[r2SCAN+rVV10] PSe5Zr4 in C2/m: volumetric mass density = 5.69 g/cm³, signed distance to the hull of all other phases (positive above) = 104 meV per atom, cohesive energy (E_coh) = 5.60 eV atom⁻¹, D(EF) = 0.37 per eV per atom
[r2SCAN+rVV10] Cu6VWSe8 in F-43m: calculated bandgap energy = 0.09 eV
[r2SCAN meta-GGA] Co24HfIr7Sc16 in C2/m: volumetric mass density = 8.71 g/cm³, signed distance to the hull of all other phases (positive above) = 65 meV per atom, cohesive energy (E_coh) = 5.32 eV atom⁻¹, D(EF) = 0.65 per eV per atom
[r2SCAN meta-GGA] Ca5Ge2As6 in Pbam, (100) surface: specific surface energy = 0.54 J/m²
[r2SCAN meta-GGA] C2V3 in Cmcm: volumetric mass density = 6.06 g/cm³, signed distance to the hull of all other phases (positive above) = 27 meV per atom, cohesive energy (E_coh) = 6.44 eV atom⁻¹, D(EF) = 0.45 per eV per atom
[r2SCAN meta-GGA] MAX-phase niobium gallium carbide (0001) (remark: on the Nb side of (0001), with the saddle 1.33 eV below the gas): kinetic barrier to dissociative adsorption of N2 gas with the r2SCAN meta-GGA = 0.00 eV
[r2SCAN meta-GGA] Ba5Ta4O15 in P-3m1, neutral O vacancy, O-rich: formation energy E_f = 6.37 eV
[r2SCAN meta-GGA] Li2Ga3SbO8 in R-3m, (11-23) surface (remark: may be polar): specific surface energy = 1.38 J/m²
[r2SCAN meta-GGA] O4Sr5 (310) in I4/m: work function Φ = 2.05 eV
[r2SCAN meta-GGA] ScMg2Cu in Cmcm, interstitial N: single-atom nitrogen binding energy in the host = 2.37 eV, volume change on inserting one N atom = 0.0 Å³, net spin moment change of the simulation cell after inserting one nitrogen atom = 0.00 μ_B
[r2SCAN meta-GGA] CuLiO in I4/mmm: volumetric mass density = 4.26 g/cm³, cohesive energy (E_coh) = 4.07 eV atom⁻¹
[r2SCAN meta-GGA] LaSi16Y15 in Cmm2: formation energy from the elements = -0.88 eV atom⁻¹
[HSE06 hybrid DFT] BiMgO3 in R3: calculated minimum direct band gap = 2.83 eV, calculated band gap including spin-orbit coupling = 2.16 eV, volumetric mass density = 7.45 g/cm³, signed distance to the hull of all other phases (positive above) = 96 meV per atom
[optB86b-vdW] LaBeN in Cmcm: volumetric mass density = 5.54 g/cm³, signed distance to the hull of all other phases (positive above) = -8 meV per atom, D(EF) = 0.34 per eV per atom
[r2SCAN meta-GGA] Ir3Si5Y2 in Ibam: elongation ratio of the Wulff shape = 1.11, flatness of the Wulff construction = 1.03, Wulff area fraction of the main facet family = 25 %, mean surface energy of the equilibrium morphology = 1.634 J/m², formation energy of a 5 nm nanoparticle = -0.835 eV atom⁻¹, sphericity of the equilibrium crystal shape = 0.95
[r2SCAN meta-GGA] Pd2SrZn2 in I4/mmm: net magnetic moment μ = 0.00 μB per atom
[r2SCAN+rVV10] Al9Ca3Ni2 in Immm: formation energy from the elements = -0.34 eV atom⁻¹
[r2SCAN meta-GGA] AlU2 in P6/mmm: current spin polarisation (positive for majority spin) = 0.00 %, smallest principal value of the plasma frequency tensor = 4.37 eV, maximum directional plasma frequency ωp,max = 5.31 eV, resistivity scaling figure of merit ρ0 × λ = 8.5 10⁻¹⁶ Ω m², (ρλ)_min (best transport axis) = 5.3 10⁻¹⁶ Ω m², product of bulk resistivity and mean free path along the least favourable axis = 12.0 10⁻¹⁶ Ω m²
[r2SCAN+rVV10] Ca2F2O2 in P-3m1 (remark: or more): hole density-of-states effective mass = 50.00 m0, smallest principal effective mass of holes = 50.00 m0, effective hole mass mh* along the direction of largest mass = 50 m0
[r2SCAN meta-GGA] potarite (HgPd), (110) surface (remark: on (110), S next to Hg and Pd, H to Pd): final-state energy for H2S dissociation onto adjacent sites (r2SCAN) = -0.28 eV
[DFT (PBEsol)] Ce2NiRh3 in R-3m: log10 of the Kondo temperature TK in K = 3.7, probability of the Ce 4f⁰ configuration (Kondo model) = 39 %, EF − ε_4f of Ce without hybridization = 1.2 eV, 4f hybridization strength averaged over the 3 eV below the Fermi level = 225 meV
[r2SCAN meta-GGA] Au2LiO4Pd in C2/m: shear modulus G = 41 GPa, Young's modulus E = 112 GPa
[r2SCAN meta-GGA] GaO5ScSr2 (010) in Ima2: specific surface energy = 1.27 J/m²
[r2SCAN meta-GGA] Hg3ZnS4 in P-43m: calculated bandgap energy = 0.40 eV
[r2SCAN meta-GGA] CuInSTe in I212121: formation energy from the elements = -0.45 eV atom⁻¹
[r2SCAN meta-GGA] NbPt3Ta2 in Pmma, v_Nb^0, Nb-rich limit: formation energy E_f = 2.27 eV
[r2SCAN+rVV10] OSeSr2 in P4/nmm: formation energy from the elements = -2.64 eV atom⁻¹
[RPBE] Pd3Te4 (100) in C2/m: work function Φ = 4.70 eV
[r2SCAN meta-GGA] Fe3Mo6N2Ni (100) in P21: r²SCAN adsorption energy E_ads of molecularly adsorbed NH3 = -1.24 eV
[r2SCAN+rVV10] BiPdSe in P213: formation energy from the elements = -0.41 eV atom⁻¹
[r2SCAN meta-GGA] La3Ni2B2N3 in I4/mmm, neutral N vacancy: change in total cell magnetization due to one vacancy = 0.93 μ_B
[r2SCAN meta-GGA] BaO3Ta in Pm-3m: elongation ratio of the Wulff shape = 1, flatness of the Wulff construction = 1, mean surface energy of the equilibrium morphology = 1.277 J/m², formation energy of a 5 nm nanoparticle = -3.009 eV atom⁻¹, sphericity of the equilibrium crystal shape = 0.98